r2SCAN+rVV10 gives C₃HClS₃ (P2₁/c) an E(VB) − E(VB−1) of 0.00 eV.